NaReO₄ (Cmcm, #63) | DFT-HSE06 | formation energy per atom: -1.8 eV/atom; vs measured: NaReO4 (I41/a): formation enthalpy -1042 kJ/mol (298.15 K)